Relaxed structures from a DFT study of these cases:
- a 2-atom W cluster on Si(100)-(2×1), with one OH and one H on each dimer, and every OH on the same side of the row
- a single W adatom on Si(100)-(2×1), with one OH and one H on each dimer, and every OH on the same side of the row
- a 3-atom W cluster on Si(100)-(2×1), with one OH and one H on each dimer, and every OH on the same side of the row

They can include metastable forms and reference structures, such as a clean host or a free molecule. Learned potentials proposed many of the starting structures, and made any amorphous part.

A slab (H24O4Si56W), relaxed in r2SCAN+rVV10 with the first 32 atoms held:
85
Lattice="10.8715 0 0 0 10.8715 0 0 0 29.5" pbc="T T F"
H 0.806 0.806 2.006
H 6.239 0.804 2
H 1.912 1.912 2.006
H 7.35 1.914 2
H 3.524 3.524 2.006
H 8.957 3.522 2
H 4.63 4.63 2.006
H 10.068 4.632 2
H 0.804 6.239 2
H 6.242 6.242 2.006
H 7.348 7.348 2.006
H 1.914 7.35 2
H 3.522 8.957 2
H 8.959 8.959 2.006
H 4.632 10.068 2
H 10.066 10.066 2.006
Si 0 0 2.928
Si 5.436 0 2.928
Si 2.718 2.718 2.928
Si 8.154 2.718 2.928
Si 0 5.436 2.928
Si 5.436 5.436 2.928
Si 2.718 8.154 2.928
Si 8.154 8.154 2.928
Si 4.077 1.359 4.287
Si 9.513 1.359 4.287
Si 1.359 4.077 4.287
Si 6.795 4.077 4.287
Si 4.077 6.795 4.287
Si 9.513 6.795 4.287
Si 1.359 9.513 4.287
Si 6.795 9.513 4.287
Si 8.145 0.026 5.649
Si 5.454 2.682 5.642
Si 10.833 2.757 5.638
Si 2.688 5.445 5.649
Si 8.176 5.415 5.642
Si 0.033 8.131 5.643
Si 5.408 8.18 5.641
Si 2.745 10.845 5.639
Si 1.349 1.367 6.858
Si 4.106 4.09 6.946
Si 6.791 6.797 6.909
Si 9.491 9.471 6.947
Si 6.795 1.354 7.061
Si 9.505 4.083 7.082
Si 1.353 6.784 7.066
Si 4.073 9.511 7.074
Si 10.847 10.859 8.239
Si 2.725 2.747 8.263
Si 5.464 5.442 8.252
Si 8.137 8.123 8.265
Si 2.712 8.136 8.446
Si 5.45 10.866 8.449
Si 8.134 2.716 8.452
Si 10.87 5.443 8.469
W 1.378 1.332 9.57
Si 6.725 4.137 9.727
Si 4.145 6.723 9.694
Si 9.444 6.858 9.734
Si 6.859 9.443 9.718
Si 9.52 1.377 9.802
Si 4.082 1.286 9.862
Si 1.321 4.066 9.858
Si 1.427 9.504 9.869
Si 4.922 3.223 10.935
Si 3.232 4.951 10.944
Si 7.64 5.937 10.941
Si 5.922 7.656 10.936
Si 10.356 8.666 10.938
Si 8.65 10.377 10.941
Si 2.643 0.071 11.194
Si 0.186 2.491 11.195
H 5.301 2.912 12.348
H 7.997 5.573 12.345
H 10.668 8.292 12.352
O 8.249 -0.001 12.483
O 2.948 5.531 12.483
O 5.516 8.152 12.472
H 2.778 10.819 12.67
O 10.735 2.827 12.769
H 4.847 7.618 12.913
H 2.357 5.009 13.035
H 7.653 10.29 12.966
H 10.017 2.318 13.162

A slab (H24O4Si56W), relaxed in PBEsol with the first 32 atoms held:
85
Lattice="10.8715 0 0 0 10.8715 0 0 0 29.5" pbc="T T F"
H 0.806 0.806 2.006
H 6.239 0.804 2
H 1.912 1.912 2.006
H 7.35 1.914 2
H 3.524 3.524 2.006
H 8.957 3.522 2
H 4.63 4.63 2.006
H 10.068 4.632 2
H 0.804 6.239 2
H 6.242 6.242 2.006
H 7.348 7.348 2.006
H 1.914 7.35 2
H 3.522 8.957 2
H 8.959 8.959 2.006
H 4.632 10.068 2
H 10.066 10.066 2.006
Si 0 0 2.928
Si 5.436 0 2.928
Si 2.718 2.718 2.928
Si 8.154 2.718 2.928
Si 0 5.436 2.928
Si 5.436 5.436 2.928
Si 2.718 8.154 2.928
Si 8.154 8.154 2.928
Si 4.077 1.359 4.287
Si 9.513 1.359 4.287
Si 1.359 4.077 4.287
Si 6.795 4.077 4.287
Si 4.077 6.795 4.287
Si 9.513 6.795 4.287
Si 1.359 9.513 4.287
Si 6.795 9.513 4.287
Si 8.144 0.028 5.646
Si 5.456 2.681 5.639
Si 10.832 2.759 5.635
Si 2.687 5.448 5.645
Si 8.178 5.415 5.64
Si 0.036 8.129 5.639
Si 5.407 8.183 5.638
Si 2.746 10.845 5.635
Si 1.353 1.372 6.854
Si 4.117 4.102 6.936
Si 6.794 6.802 6.9
Si 9.488 9.467 6.938
Si 6.798 1.356 7.057
Si 9.508 4.087 7.076
Si 1.356 6.786 7.062
Si 4.075 9.514 7.067
Si 5.473 5.449 8.249
Si 10.842 10.853 8.227
Si 2.739 2.759 8.25
Si 8.137 8.124 8.263
Si 8.14 2.718 8.44
Si 2.714 8.143 8.433
Si 5.449 10.868 8.438
Si 0.004 5.441 8.459
W 1.382 1.339 9.549
Si 6.733 4.137 9.714
Si 4.147 6.733 9.681
Si 9.451 6.857 9.72
Si 6.86 9.452 9.709
Si 4.076 1.291 9.841
Si 9.532 1.383 9.787
Si 1.326 4.061 9.846
Si 1.429 9.517 9.846
Si 4.918 3.229 10.902
Si 3.239 4.952 10.92
Si 7.643 5.943 10.918
Si 5.931 7.656 10.919
Si 10.358 8.675 10.905
Si 8.662 10.382 10.919
Si 2.635 0.087 11.183
Si 0.201 2.485 11.196
H 5.29 2.913 12.329
H 7.999 5.581 12.335
H 10.677 8.308 12.332
O 8.279 0.009 12.472
O 2.957 5.531 12.469
O 5.53 8.14 12.468
H 2.783 10.823 12.668
O 10.745 2.813 12.778
H 4.858 7.583 12.902
H 2.356 4.995 13.016
H 7.676 10.287 12.956
H 10.017 2.286 13.158

A slab (H24O4Si56W), relaxed in rev-vdW-DF2 with the first 32 atoms held:
85
Lattice="10.8715 0 0 0 10.8715 0 0 0 29.5" pbc="T T F"
H 0.806 0.806 2.006
H 6.239 0.804 2
H 1.912 1.912 2.006
H 7.35 1.914 2
H 3.524 3.524 2.006
H 8.957 3.522 2
H 4.63 4.63 2.006
H 10.068 4.632 2
H 0.804 6.239 2
H 6.242 6.242 2.006
H 7.348 7.348 2.006
H 1.914 7.35 2
H 3.522 8.957 2
H 8.959 8.959 2.006
H 4.632 10.068 2
H 10.066 10.066 2.006
Si 0 0 2.928
Si 5.436 0 2.928
Si 2.718 2.718 2.928
Si 8.154 2.718 2.928
Si 0 5.436 2.928
Si 5.436 5.436 2.928
Si 2.718 8.154 2.928
Si 8.154 8.154 2.928
Si 4.077 1.359 4.287
Si 9.513 1.359 4.287
Si 1.359 4.077 4.287
Si 6.795 4.077 4.287
Si 4.077 6.795 4.287
Si 9.513 6.795 4.287
Si 1.359 9.513 4.287
Si 6.795 9.513 4.287
Si 2.744 10.847 5.65
Si 8.147 0.026 5.659
Si 5.454 2.683 5.652
Si 10.834 2.757 5.65
Si 2.689 5.446 5.659
Si 8.176 5.416 5.653
Si 0.034 8.131 5.652
Si 5.409 8.182 5.652
Si 1.353 1.373 6.883
Si 6.795 6.801 6.93
Si 4.115 4.099 6.965
Si 9.492 9.469 6.967
Si 6.798 1.357 7.077
Si 9.508 4.087 7.1
Si 1.356 6.787 7.082
Si 4.074 9.515 7.092
Si 2.734 2.756 8.293
Si 5.471 5.448 8.285
Si 8.139 8.126 8.298
Si 10.843 10.86 8.271
Si 5.453 -0.001 8.471
Si 8.136 2.721 8.475
Si 0.001 5.448 8.493
Si 2.713 8.141 8.469
W 1.384 1.336 9.612
Si 4.146 6.732 9.73
Si 9.519 1.389 9.84
Si 6.731 4.139 9.767
Si 9.451 6.861 9.773
Si 6.862 9.453 9.756
Si 4.095 1.288 9.903
Si 1.322 4.076 9.897
Si 1.435 9.501 9.912
Si 4.927 3.227 10.987
Si 3.233 4.96 10.988
Si 7.648 5.939 10.989
Si 5.926 7.664 10.979
Si 10.361 8.669 10.989
Si 8.653 10.389 10.986
Si 2.662 0.063 11.244
Si 0.19 2.499 11.251
H 5.314 2.91 12.407
H 8.013 5.568 12.401
H 10.678 8.287 12.411
O 8.251 0.035 12.537
O 2.944 5.566 12.534
O 5.517 8.173 12.527
H 2.792 10.822 12.732
O 10.727 2.848 12.836
H 4.847 7.63 12.979
H 7.644 10.329 13.032
H 2.337 5.052 13.093
H 10.001 2.332 13.233

A slab (H24O4Si56W2), relaxed in r2SCAN+rVV10 with the first 32 atoms held:
86
Lattice="10.8715 0 0 0 10.8715 0 0 0 29.5" pbc="T T F"
H 0.806 0.806 2.006
H 6.239 0.804 2
H 1.912 1.912 2.006
H 7.35 1.914 2
H 3.524 3.524 2.006
H 8.957 3.522 2
H 4.63 4.63 2.006
H 10.068 4.632 2
H 0.804 6.239 2
H 6.242 6.242 2.006
H 7.348 7.348 2.006
H 1.914 7.35 2
H 3.522 8.957 2
H 8.959 8.959 2.006
H 4.632 10.068 2
H 10.066 10.066 2.006
Si 0 0 2.928
Si 5.436 0 2.928
Si 2.718 2.718 2.928
Si 8.154 2.718 2.928
Si 0 5.436 2.928
Si 5.436 5.436 2.928
Si 2.718 8.154 2.928
Si 8.154 8.154 2.928
Si 4.077 1.359 4.287
Si 9.513 1.359 4.287
Si 1.359 4.077 4.287
Si 6.795 4.077 4.287
Si 4.077 6.795 4.287
Si 9.513 6.795 4.287
Si 1.359 9.513 4.287
Si 6.795 9.513 4.287
Si 8.162 0.002 5.636
Si 5.449 2.7 5.608
Si 8.176 5.415 5.633
Si 2.72 10.867 5.642
Si 10.842 2.755 5.659
Si 2.691 5.463 5.656
Si 0.044 8.106 5.658
Si 5.406 8.174 5.652
Si 4.081 4.061 6.922
Si 6.808 6.792 6.923
Si 9.546 9.501 6.935
Si 1.347 1.374 6.953
Si 6.784 1.353 6.992
Si 9.487 4.093 7.094
Si 4.025 9.502 7.069
Si 1.344 6.743 7.157
Si 5.456 5.416 8.23
Si 8.158 8.157 8.245
Si 2.793 2.656 8.273
Si 0.018 10.865 8.284
Si 8.067 2.719 8.404
Si 5.47 10.844 8.374
Si 2.669 8.2 8.533
Si 10.787 5.401 8.599
Si 2.381 5.008 9.148
Si 9.377 1.197 9.62
Si 6.701 4.128 9.739
Si 4.137 6.698 9.688
Si 6.837 9.434 9.7
Si 4.123 1.282 9.773
Si 9.41 6.917 9.795
Si 1.305 9.673 9.854
Si 10.836 2.727 10.45
W 2.376 3.005 10.683
Si 5.92 7.639 10.923
W 0.74 4.857 10.982
Si 7.627 5.929 10.965
Si 10.34 8.717 11.013
Si 8.576 10.341 10.989
Si 5.085 3.05 11.1
Si 2.441 0.421 11.172
Si 3.606 4.995 11.379
H 3.21 10.579 12.242
H 5.732 2.505 12.338
H 7.963 5.565 12.375
H 10.622 8.388 12.436
O 5.345 7.974 12.466
O 8.137 10.731 12.543
O 0.654 5.914 12.557
H 7.565 0.625 12.651
O 3.634 5.713 12.866
H 4.176 6.52 12.936
H 5.922 8.476 13.049
H 1.408 5.956 13.161

A slab (H24O4Si56W2), relaxed in r2SCAN+rVV10 with the first 32 atoms held:
86
Lattice="10.8715 0 0 0 10.8715 0 0 0 29.5" pbc="T T F"
H 0.806 0.806 2.006
H 6.239 0.804 2
H 1.912 1.912 2.006
H 7.35 1.914 2
H 3.524 3.524 2.006
H 8.957 3.522 2
H 4.63 4.63 2.006
H 10.068 4.632 2
H 0.804 6.239 2
H 6.242 6.242 2.006
H 7.348 7.348 2.006
H 1.914 7.35 2
H 3.522 8.957 2
H 8.959 8.959 2.006
H 4.632 10.068 2
H 10.066 10.066 2.006
Si 0 0 2.928
Si 5.436 0 2.928
Si 2.718 2.718 2.928
Si 8.154 2.718 2.928
Si 0 5.436 2.928
Si 5.436 5.436 2.928
Si 2.718 8.154 2.928
Si 8.154 8.154 2.928
Si 4.077 1.359 4.287
Si 9.513 1.359 4.287
Si 1.359 4.077 4.287
Si 6.795 4.077 4.287
Si 4.077 6.795 4.287
Si 9.513 6.795 4.287
Si 1.359 9.513 4.287
Si 6.795 9.513 4.287
Si 5.437 2.696 5.623
Si 10.854 2.736 5.625
Si 8.189 5.407 5.648
Si 2.704 5.452 5.649
Si 0.015 8.146 5.629
Si 8.137 0.014 5.652
Si 5.424 8.169 5.654
Si 2.739 10.858 5.672
Si 1.349 1.404 6.927
Si 4.112 4.089 6.942
Si 6.813 6.784 6.932
Si 6.718 1.316 7.035
Si 9.559 4.056 7.043
Si 1.403 6.865 7.038
Si 9.487 9.469 6.952
Si 4.087 9.517 7.08
Si 10.815 0.017 8.229
Si 8.1 2.663 8.305
Si 2.665 2.86 8.284
Si 0.118 5.448 8.338
Si 5.505 5.401 8.27
Si 8.17 8.092 8.306
Si 2.735 8.19 8.486
Si 5.4 10.87 8.512
Si 9.422 1.289 9.726
W 1.098 1.61 9.723
Si 4.167 6.703 9.698
Si 3.972 1.405 9.842
W 9.667 3.914 9.792
Si 6.769 4.058 9.76
Si 9.535 6.796 9.752
Si 6.843 9.405 9.77
Si 1.341 9.606 9.83
Si 1.366 4.118 9.911
Si 5.994 7.527 10.923
Si 4.907 3.256 10.989
Si 3.228 5.017 11.045
Si 7.782 5.805 11.004
Si 10.36 8.66 10.962
Si 8.611 10.347 11.002
Si 2.428 0.294 11.222
Si 10.653 2.575 11.513
H 5.248 2.879 12.395
H 10.722 8.355 12.38
H 7.975 5.61 12.472
O 5.463 7.791 12.486
O 2.937 5.543 12.588
O 8.179 10.698 12.566
H 2.755 10.816 12.625
H 3.541 6.225 12.905
H 8.82 0.394 13.017
H 6.028 8.334 13.045
O 10.335 2.038 13.057
H 9.792 2.656 13.559

A slab (H24O4Si56W2), relaxed in PBEsol with the first 32 atoms held:
86
Lattice="10.8715 0 0 0 10.8715 0 0 0 29.5" pbc="T T F"
H 0.806 0.806 2.006
H 6.239 0.804 2
H 1.912 1.912 2.006
H 7.35 1.914 2
H 3.524 3.524 2.006
H 8.957 3.522 2
H 4.63 4.63 2.006
H 10.068 4.632 2
H 0.804 6.239 2
H 6.242 6.242 2.006
H 7.348 7.348 2.006
H 1.914 7.35 2
H 3.522 8.957 2
H 8.959 8.959 2.006
H 4.632 10.068 2
H 10.066 10.066 2.006
Si 0 0 2.928
Si 5.436 0 2.928
Si 2.718 2.718 2.928
Si 8.154 2.718 2.928
Si 0 5.436 2.928
Si 5.436 5.436 2.928
Si 2.718 8.154 2.928
Si 8.154 8.154 2.928
Si 4.077 1.359 4.287
Si 9.513 1.359 4.287
Si 1.359 4.077 4.287
Si 6.795 4.077 4.287
Si 4.077 6.795 4.287
Si 9.513 6.795 4.287
Si 1.359 9.513 4.287
Si 6.795 9.513 4.287
Si 8.136 0.015 5.65
Si 5.436 2.691 5.616
Si 10.857 2.734 5.622
Si 8.194 5.406 5.644
Si 2.702 5.454 5.644
Si 0.01 8.146 5.627
Si 5.425 8.168 5.648
Si 2.739 10.862 5.67
Si 1.36 1.415 6.93
Si 4.115 4.09 6.927
Si 6.819 6.789 6.921
Si 6.702 1.299 7.027
Si 9.568 4.061 7.036
Si 1.409 6.872 7.03
Si 9.471 9.459 6.951
Si 4.093 9.52 7.067
Si 10.82 0.01 8.196
Si 5.523 5.387 8.246
Si 8.103 2.654 8.257
Si 2.66 2.9 8.294
Si 0.147 5.439 8.329
Si 8.158 8.089 8.32
Si 2.738 8.203 8.469
Si 5.392 10.86 8.516
Si 4.169 6.693 9.643
Si 9.423 1.293 9.679
W 1.101 1.609 9.697
Si 6.787 4.04 9.73
Si 9.553 6.784 9.722
Si 3.957 1.409 9.821
W 9.647 3.927 9.768
Si 6.832 9.4 9.795
Si 1.344 9.624 9.809
Si 1.345 4.112 9.965
Si 4.907 3.262 10.949
Si 6.004 7.466 10.887
Si 10.358 8.663 10.922
Si 3.251 5.031 11.025
Si 7.814 5.775 10.98
Si 8.627 10.359 10.978
Si 2.424 0.305 11.213
Si 10.624 2.556 11.484
H 5.242 2.882 12.369
H 10.729 8.37 12.354
H 7.976 5.599 12.467
O 5.415 7.631 12.46
O 3.056 5.615 12.569
H 2.744 10.828 12.631
O 8.276 10.767 12.55
H 3.719 6.303 12.793
H 8.935 0.531 12.914
O 10.258 2.009 13.033
H 6.017 8.038 13.106
H 9.713 2.658 13.516

A slab (H24O4Si56W2), relaxed in rev-vdW-DF2 with the first 32 atoms held:
86
Lattice="10.8715 0 0 0 10.8715 0 0 0 29.5" pbc="T T F"
H 0.806 0.806 2.006
H 6.239 0.804 2
H 1.912 1.912 2.006
H 7.35 1.914 2
H 3.524 3.524 2.006
H 8.957 3.522 2
H 4.63 4.63 2.006
H 10.068 4.632 2
H 0.804 6.239 2
H 6.242 6.242 2.006
H 7.348 7.348 2.006
H 1.914 7.35 2
H 3.522 8.957 2
H 8.959 8.959 2.006
H 4.632 10.068 2
H 10.066 10.066 2.006
Si 0 0 2.928
Si 5.436 0 2.928
Si 2.718 2.718 2.928
Si 8.154 2.718 2.928
Si 0 5.436 2.928
Si 5.436 5.436 2.928
Si 2.718 8.154 2.928
Si 8.154 8.154 2.928
Si 4.077 1.359 4.287
Si 9.513 1.359 4.287
Si 1.359 4.077 4.287
Si 6.795 4.077 4.287
Si 4.077 6.795 4.287
Si 9.513 6.795 4.287
Si 1.359 9.513 4.287
Si 6.795 9.513 4.287
Si 5.437 2.697 5.63
Si 10.855 2.735 5.635
Si 0.011 8.149 5.637
Si 8.138 0.013 5.662
Si 8.188 5.408 5.658
Si 2.705 5.451 5.659
Si 5.424 8.169 5.665
Si 2.735 10.861 5.684
Si 6.715 1.314 7.049
Si 1.346 1.405 6.956
Si 4.115 4.089 6.961
Si 6.813 6.785 6.953
Si 1.405 6.871 7.048
Si 9.485 9.467 6.974
Si 9.559 4.055 7.058
Si 4.085 9.519 7.097
Si 10.813 0.012 8.267
Si 8.097 2.663 8.329
Si 2.668 2.861 8.316
Si 5.509 5.397 8.299
Si 8.169 8.089 8.34
Si 0.118 5.453 8.355
Si 5.396 0.001 8.537
Si 2.73 8.193 8.51
Si 4.162 6.703 9.724
Si 9.406 1.282 9.77
W 1.083 1.624 9.783
W 9.678 3.907 9.834
Si 6.772 4.053 9.801
Si 9.539 6.79 9.791
Si 6.835 9.407 9.806
Si 3.972 1.408 9.883
Si 1.372 4.136 9.947
Si 1.336 9.602 9.874
Si 4.91 3.257 11.043
Si 7.774 5.812 11.048
Si 5.981 7.531 10.962
Si 10.357 8.652 11.018
Si 3.231 5.028 11.094
Si 8.596 10.34 11.057
Si 2.429 0.292 11.273
Si 10.635 2.579 11.597
H 10.731 8.336 12.442
H 5.262 2.867 12.454
H 7.978 5.604 12.523
O 5.416 7.79 12.533
O 2.928 5.577 12.641
O 8.137 10.672 12.633
H 2.777 10.794 12.678
H 3.544 6.267 12.953
H 8.769 0.395 13.089
O 10.268 2.002 13.138
H 5.986 8.325 13.113
H 9.731 2.634 13.65
